Simulation summary

Task: estimate the DFT (PBEsol) result for interstitial oxygen in zinc-blende ZnTe (in the lowest form on its migration path) (remark: not checked against measurements).
Answer: relaxation volume in charge state -2 with the Fermi level at the valence band maximum 5.5 Å^3 and relaxation volume in charge state -2 with the Fermi level at the conduction band minimum -24.7 Å^3

Q: What does HSE06 hybrid DFT give for a defect pair of interstitial fluorine and a fluorine dopant on an oxygen site in indium gallium zinc oxide [P2/m, No. 10] (with its cations ordered, on the O site with 2 Ga + 2 Zn neighbours at a mean 1.99 Å, net spin 1 μB at charge +1 and 0 μB at charge 0)?
A: The (1+/0) charge transition level above the VBM is 0.50 eV and the (1+/0) charge transition level below the CBM is 2.52 eV.

Q: What does r2SCAN+rVV10 give for the band of the skeletal bend at C bonded to O and Ru (mixed with the skeletal bend at Ru bonded to six C and O; the higher in wavenumber of 2 such; one mode per cell) at the reacting site after the step Ru(chd)(CO)3 → Ru(chd)(CO)2* + CO (chd = 1,3-cyclohexadiene) on hydroxylated α-Al2O3(0001) slab bearing 15.3 bridging OH per square nanometer of surface (1.4 nm² cell) (remark: not checked against measurements; the product may have lower forms; less sure, as it couples to atoms that were held)?
A: The IR band intensity per simulation cell (electric field along the surface normal) is 9.3 km/mol.

Task: estimate the LAK on r2SCAN geometries result for an O atom (bonded to 3 Ga at 1.89 to 1.94 Å) (the higher in coupling of 2 such) in amorphous Ga-Zn oxide (Ga:Zn = 5:1) (defect-free, quenched sample 6) (remark: such values missed their lab check; a learned potential made the glass).
Answer: electric quadrupole coupling constant C_Q of the O-17 nucleus 6.39 MHz

Task: estimate the DD-PBE0 on HSE06 geometries result for Pd on Ga's site in beta-Ga2O3 [C2/m] (charge 0, spin 1/2, on the Ga site with 6 O at a mean 2.00 Å, about C1 symmetry, nucleus: Pd with 6 O at 2.00 to 2.23 Å, part of the defect and with the most spin) (remark: transition-metal guests' couplings missed their lab check; the orbital term is left out, and may be large).
Answer: axial term (A∥ − a)/2 of the hyperfine interaction with the palladium-105 nucleus -38.4 MHz

Task: estimate the r2SCAN on r2SCAN+rVV10 geometries result for reacted AlMe3 (split into C2H6AlCl (with Cl from the slab, with no bond to the surface) and CH3 (on Si)) on α-cristobalite-type SiO2(101) with a surface chlorine concentration of 4.9 × 10¹⁸ atoms m⁻² (coverage 0.61 per nm²) (remark: other products may be lower).
Answer: adsorbate-induced vacuum level shift relative to the adsorbate-free surface 0.03 eV

Q: What does HSE06 hybrid DFT give for a defect pair of interstitial hydrogen and a carbon interstitial in 4H-carborundum (net spin 1 μB at charge 0 and 0 μB at charge -1, in a metastable form at charge -1) (remark: such energies were too low in their lab check)?
A: The vertical emission energy for radiative electron capture at charge state 0 is 0.12 eV, the vertical photoionization energy for electron emission from charge state -1 is 0.79 eV, the vertical photoluminescence energy for hole capture at charge -1 is 2.35 eV and the vertical absorption energy for exciting a valence band electron to the defect at charge 0 is 3.02 eV.

Task: estimate the HISS result for the Cl dopant at the O site of amorphous In-Ga-O with cation ratio In:Ga = 1:2 (at an O site originally bonded to Ga at 1.87 Å, Ga at 1.88 Å, Ga at 2.04 Å) (remark: a learned potential made the glass; not checked against measurements; one site in one model).
Answer: Fermi level, counted upwards from the conduction band minimum, at which the ion takes two electrons and parts into a neutral O vacancy and a distant ion (charge +1) 0.26 eV

Q: What does r2SCAN+rVV10 give for the reaction CCTBA → CO* + C11H10Co2O5* (dissociative adsorption) on clean monoclinic HfO2(-111) (1.31 nm² cell)?
A: The Bader net atomic charge on the reacting Hf atom, transition state is 2.68 e, the Bader net atomic charge on the reacting O atom, transition state is -1.36 e, the Bader net atomic charge on the reacting Co atom, transition state is 0.83 e and the Bader net atomic charge on the reacting C atom, transition state is 0.83 e.

Task: estimate the HSE06 on r2SCAN geometries result for a Zn atom (bonded to 4 O; to 5 O without the defect; 2.36 Å from the defect) at an O vacancy holding one H (charge -1; as H on metal; the missing O was bonded to 3 In and 1 Zn; nearest metals In at 2.0 Å, Zn at 2.4 Å, In at 2.4 Å, In at 2.5 Å and Zn at 2.9 Å) in amorphous multicomponent oxide with In, Ga and Zn cations in a mole ratio of 2:1:3 (remark: such values missed their lab check; a learned potential made the glass; metals trap two of the electrons, and in HSE06 such forms are almost never as stable as charge +1; includes a lasting rearrangement of the glass).
Answer: ⁶⁷Zn NQCC (C_Q) -29.3 MHz

Task: estimate the HSE06 (partly with r2SCAN force constants) + T-matrix result for a molybdenum dopant on a gallium site in alpha-gallium mononitride (charge +3) (remark: not checked against measurements; the defect's scattering is probably a little low; a charged defect's resonance can depend on the cell's size; from a small supercell, whose images affect the defect strongly).
Answer: lowest resonant phonon-scattering frequency, sharp or broad, from the scattering phase shifts 6.8 THz

Q: What does PBE0-D3(BJ)//ωB97X-D3(BJ) give for the product complex of the gas-phase abstraction IrCl3 + SiCl3 → IrCl2 + SiCl4 (quartet) (remark: not checked against measurements; strong spin-orbit coupling is left out)?
A: The ΔH_298 with respect to the isolated reactants is -210.4 kJ/mol.

Task: estimate the HSE06 ΔSCF on r2SCAN+rVV10 geometries result for an N atom (bonded to 2 C and Zr; one of 2 alike) of intact adsorbed Zr(NMe2)4 on hydroxylated monoclinic ZrO2(-111) surface (4.5 bridging OH/nm²) (coverage 0.75 per nm²) (remark: not checked against measurements; a bond of the surface opens).
Answer: N 1s BE shift vs. N bonded to 2 C and Zr in TDMAZ vapor -0.60 eV

Task: estimate the r2SCAN meta-GGA result for H-doped α-Ga2O3 (R-3c) with 2.08% of the O sites substituted (1.3×10²¹ cm⁻³) (periodic array of neutral dopants, at the undoped r2SCAN lattice) (remark: not checked against measurements).
Answer: mean linear strain ε_lin if the fixed-cell constraint were released 0.265 %, lattice strain Δc/c₀ at zero stress 0.228 %, lattice strain perpendicular to the c axis upon cell relaxation 0.284 %, (Δa/a)/N_dopant 2.05 Å^3 and computed energy gap change attributable purely to doping-induced lattice strain -0.090 eV

Task: estimate the r2SCAN meta-GGA result for interstitial B in BN [F-43m] (charge +1, D2d symmetry, atom: the defect's B, with 2 N and 1 B as neighbours).
Answer: on-site force constant along the stiffest axis (all other atoms fixed) 70.7 eV/Å², on-site force constant along the intermediate principal axis (all other atoms fixed) 48.0 eV/Å² and lowest eigenvalue of the single-atom Hessian (all other atoms frozen) 15.8 eV/Å²

Task: estimate the RPBE//r2SCAN+rVV10 result for the reaction Al-N-H* + TaCl5 → Al-N-TaCl4* + HCl (next cycle's ligand exchange; following N-H* + AlMe3 → N-AlMe2* + CH4 and then N-AlMe2* + NH3 → N-AlMe(NH2)* + CH4 and then N-AlMe(NH2)* + NH3 → N-Al(NH2)2* + CH4; the grafted Al is bonded to one N and two NH2 of the surface) on β-Si3N4(0001) terminated with 6.0 NH2 and 6.0 NH groups per nm² (1.50 nm² cell) (remark: r2SCAN+rVV10 missed its lab check on barriers; a higher saddle may lie on the way).
Answer: energy of the activated complex with the isolated reactants taken as zero 0.22 eV and reverse barrier, largest rise from a minimum to a saddle 0.37 eV